With r2SCAN on HSE06 geometries, we obtain for Co on La's site in hexagonal La2O3 (P-3m1) (charge 0, spin 2, about Cs symmetry, nucleus: Co with 4 O at 1.83 to 1.95 Å, part of the defect and with the most spin) (remark: transition-metal guests' couplings missed their lab check; the orbital term is left out, and may be large; in a test radical the isotropic part was over 25% off the all-electron value) an isotropic ⁵⁹Co hyperfine coupling a of -89.9 MHz and an axial ⁵⁹Co hyperfine coupling b (A∥ = a + 2b) of 40.6 MHz. Calculations on Co at the Hf position in hafnon (HfSiO4) (charge -2, spin 3/2, about Cs symmetry, nucleus: Co with 6 O at 2.05 to 2.33 Å, part of the defect and with the most spin) with PBEsol on HSE06 geometries (remark: transition-metal guests' couplings missed their lab check; the orbital term is left out, and may be large) yield an isotropic ⁵⁹Co hyperfine coupling a of -146 MHz and an axial ⁵⁹Co hyperfine coupling b (A∥ = a + 2b) of -18.1 MHz. With HSE06, we obtain for a substitutional Co dopant in diamond (C) (charge -2, spin 3/2, about Td symmetry, nucleus: Co with 4 C at 1.78 Å, part of the defect and with the most spin) (remark: transition-metal guests' couplings missed their lab check; the orbital term is left out, and may be large) an isotropic ⁵⁹Co hyperfine coupling a of -56.4 MHz and an axial ⁵⁹Co hyperfine coupling b (A∥ = a + 2b) of 0.00 MHz.